Computed values

With transition-state theory on HSE06-D3(BJ)//r2SCAN+rVV10, we obtain for the reaction H2O(g) → OH* + H* (dissociative adsorption) at the two atoms of the upper terrace's last dimer (bare Si and bare Si) on otherwise H-saturated Si(001)(2×1) containing rebonded SB steps (4.73 nm² surface cell) (remark: r2SCAN+rVV10 missed its lab check on barriers) a log10 of the rate constant of crossing the barrier in s⁻¹ (from the adsorbed state, 1000 °C) of 12.2.
Calculations on the etch step (*Ge)(*GeH)(*Si)Si(OH) + HF(g) + H2O(g) → (*GeH)(*Si)SiF(OH) + *GeH + H2O(g) (HF breaking the Si-Ge back bond, with H2O as the proton's relay) on Si₀.₅Ge₀.₅(100) with each Si–Ge dimer capped by OH at Si and H at Ge, alternating sides along the row (reactant geometry at Si: r(Si–O) = 1.66, r(Si–Si) = 2.36, r(Si–Ge) = 2.39 and 2.47 Å, scissile bond 2.39 Å, A_cell = 1.22 nm²) with transition-state theory on HSE06-D3(BJ)//r2SCAN+rVV10 (remark: r2SCAN+rVV10 missed its lab check on barriers; one random arrangement of the alloy) yield a log10 of the rate constant of crossing the barrier in s⁻¹ (from the adsorbed state, 25 °C) of -21.1, a log10 of the rate constant of crossing the barrier in s⁻¹ (from the adsorbed state, 250 °C) of -6.6 and a log10 of the rate constant of crossing the barrier in s⁻¹ (from the adsorbed state, 600 °C) of 1.1.
With transition-state theory on HSE06-D3(BJ)//r2SCAN+rVV10, we obtain for the reaction O-H* + MgCp2 → O-Mg(C5H5)* + CpH (first ligand exchange) on silanol-terminated SiO₂(101) in the α-cristobalite structure, αOH = 4.9 OH/nm² (single silanols only) (1.63 nm² surface cell) (remark: r2SCAN+rVV10 missed its lab check on barriers; the products lie above the transition state) a log10 of the rate constant of crossing the barrier in s⁻¹ (from the adsorbed state, 100 °C) of 8.3, a log10 of the rate constant of crossing the barrier in s⁻¹ (from the adsorbed state, 200 °C) of 9.2, a log10 of the rate constant of crossing the barrier in s⁻¹ (from the adsorbed state, 300 °C) of 9.8 and a log10 of the rate constant of crossing the barrier in s⁻¹ (from the adsorbed state, 400 °C) of 10.2.